Computed values

formula	symmetry	system	functional	result
orthorhombic BiP3O9	C2221	-	HSE06 hybrid DFT	calculated least direct gap 6.52 eV; calculated band gap with spin-orbit coupling 5.32 eV; calculated least direct gap with spin-orbit coupling 5.32 eV
Sr10CoFe4Mo5O30	P1	-	r²SCAN+U	mean Bader charge (Sr) 1.64 e; mean Bader charge (Co) 1.45 e; mean Bader charge (Fe) 1.60 e; mean Bader charge (Mo) 2.85 e; mean Bader charge (O) -1.28 e
orthorhombic CoGa3	Pnma	-	r2SCAN meta-GGA	colour CIELAB (L*) 76; colour CIELAB (a*) 1; colour CIELAB (b*) -1; colour CIELAB (C*) 2
rhombohedral CaAg4In2	R-3m	-	r2SCAN meta-GGA	field gradient Vzz (Ca) -1.10 ×10²¹ V/m²; field gradient's asymmetry (Ca) 0.00; quadrupole coupling size (Ca) 1.08 MHz; highest NQR line (Ca) 0.232 MHz; field gradient Vzz (In) 6.23 ×10²¹ V/m²; field gradient's asymmetry (In) 0.00
cubic Cu5Sn	F-43m	119Sn Mössbauer effect	r2SCAN meta-GGA	isomer shift against CaSnO3 or SnO2 (Sn) 1.67 mm/s; quadrupole splitting (Sn) 0.00 mm/s
K2SiO3	P21/c	-	r2SCAN meta-GGA	electrons per atom (filled shells, K 3p) 6.0; band centre from the valence band top (filled shells, K 3p) -11.84 eV; electrons per atom (filled shells, Si 3p) 0.9; band centre from the valence band top (filled shells, Si 3p) -3.63 eV; electrons per atom (filled shells, O 2p) 5.2; band centre from the valence band top (filled shells, O 2p) -1.87 eV
tetragonal Ca2LaBiN	P4/mmm	-	r²SCAN+rVV10	elastic constant (C11) 113 GPa; elastic constant (C12) 43.1 GPa; elastic constant (C13) 35.7 GPa; elastic constant (C33) 140 GPa; elastic constant (C44) 38.7 GPa; elastic constant (C66) 58.9 GPa
Ce2NiF10·8H2O	P21/c	-	r²SCAN+U+rVV10	magnetisation 0.071 T
tetragonal LaCoPO	P4/nmm	-	r2SCAN meta-GGA	states at the Fermi level per eV per atom of its element (La 5d) 0.097; states at the Fermi level per eV per atom of its element (La 4f) 0.029; states at the Fermi level per eV per atom of its element (Co 3d) 0.42; states at the Fermi level per eV per atom of its element (P 3p) 0.26; states at the Fermi level per eV per atom of its element (O 2p) 0.022
orthorhombic LaCoZn2	Cmcm	-	r2SCAN meta-GGA	elastic constant (C11) 113 GPa; elastic constant (C12) 44.1 GPa; elastic constant (C13) 83.8 GPa; elastic constant (C22) 103 GPa; elastic constant (C23) 48.6 GPa; elastic constant (C33) 105 GPa
monoclinic GaSnBrCl4	C2/m	-	r²SCAN+rVV10	calculated least direct gap with spin-orbit coupling 3.36 eV
monoclinic Cu2In2Sn	C2/c	-	r2SCAN meta-GGA	colour CIELAB (L*) 91; colour CIELAB (a*) 0.00; colour CIELAB (b*) 2; colour CIELAB (C*) 2